Simulation summary

ThTiBr4Cl4 (I-4)
functional: r2SCAN+rVV10
density ρ: 3.95 g/cm³
energy of cohesion: 4.05 eV per atom